{"compound": "ScIrAl5", "space_group": "P4/mmm, No. 123", "method": "DFT (r2SCAN)", "average Bader volume per Sc atom [Å^3]": 11.6, "average Bader volume per Ir atom [Å^3]": 40.8, "average Bader volume per Al atom [Å^3]": 13.3}